Calculated properties

Calculations on Ba4MnRuO8 (Cmmm, #65) with r2SCAN+U yield a band-gap shift per unit pressure of -12.4 meV/GPa, a calculated bandgap volume deformation potential α_V of 1.32 eV, a calculated volume deformation potential of the minimum direct band gap of 4.87 eV, a log-log slope of magnetic moment versus volume of 0.29 and a bulk modulus −V(∂P/∂V) of 106 GPa.
Calculations on Sr6PtZn (P-31c, #163) with DFT (r2SCAN) yield a Bader volume averaged over Sr sites of 37.5 Å³, a Bader volume averaged over Pt sites of 63.9 Å³ and a Bader volume averaged over Zn sites of 72.6 Å³.
Calculations on BaLaZnRuO6 (P1, #1) with DFT (r2SCAN) yield a largest sphere-integrated spin magnetic moment of 1.53 Bohr magnetons.
With DFT (r2SCAN), we obtain for Co2RhGa4 (I4/mmm) an electronic density of states at the Fermi level N(E_F) of 0.37 per eV per atom.
With DFT (r2SCAN), we obtain for Rh3Te2 (Cmcm, #63) a resistivity–mean free path product along the worst axis of 24.6 ×10⁻¹⁶ Ω m².
Calculations on Ti12IrIn3 (P4/mmm, #123) with DFT (r2SCAN) yield a log-log slope of magnetic moment versus volume of 1.01 and a bulk modulus −V(∂P/∂V) of 111 GPa.
Calculations on NiCrO3 (P-1, #2) with r2SCAN+U yield an E above hull of 41 meV atom⁻¹ and a theoretical density of 5.50 g/cm³.
With DFT (r2SCAN), we obtain for PbSbO2Br (Cmcm) an enthalpy of formation of -1.35 eV atom⁻¹.